Calculated properties

formula & case & functional & remark & vacuum potential energy step change from the unmodified surface, relative to the deep-slab potential [eV] \\
\hline
Cu2O(111) slab with 2.4 HCl per nm² adsorbed on its originally bare surface & 1.24 nm² cell & rev-vdW-DF2//r2SCAN+rVV10 & a rebuilt layer, which a real surface needn't reach & -0.26 \\
H-terminated Si(100)-(2×1), one H per dimer atom, with 5.1 HF per nm² adsorbed & 1.18 nm² cell & rev-vdW-DF2//r2SCAN+rVV10 & a rebuilt layer, which a real surface needn't reach; r2SCAN+rVV10 missed its lab check on level shifts & 0.73 \\